detailed balance with unit sticking on RPBE//rev-vdW-DF2 run on CH3CH(CH3)NCCH2* on Al/Cu-terminated η2-CuAl(001), Miller indices in the b < c < a setting (remark: the same calculation in rev-vdW-DF2 missed its lab check on binding energies) finished: base-10 logarithm of the desorption rate constant in s⁻¹ at 200 °C = 3.9, base-10 logarithm of the desorption rate constant in s⁻¹ at 300 °C = 6.6, base-10 logarithm of the desorption rate constant in s⁻¹ at 400 °C = 8.5
r2SCAN+rVV10 run on a 4-atom Ru cluster on TiN(111), with a full layer of NH in the places of the next N, lowest form found, unreacted with the surface (remark: this method missed its lab check; a much lower form counts as reacted only by a slightly stretched bond; the intact adatom is only metastable; rests on an intact structure that is metastable against reacting with the surface; an idealized termination) finished: energy required to detach a single atom from the cluster onto the bare surface as an isolated adatom = 1.72 eV